First-principles data

| Crystal | System | Theory | Remark | Transition level above valence band of monoclinic ZrO2 (+1/-1) [eV] |
|---|---|---|---|---|
| interstitial H near the interface of monoclinic ZrO2(001) on amorphous SiO2 | 6.3 Å into the amorphous SiO2 from interface 1, bonded to 1 O at charge +1, bonded to 1 Si at charge -1 | r2SCAN | one site in one model; its depth differs with its charge; the same calculation in HSE06 missed its lab check | 3.16 |